We ran BEEF-vdW on rhombohedral La2CoSi (space group R3m, no. 160) and found that its formation energy is -0.5 eV/atom.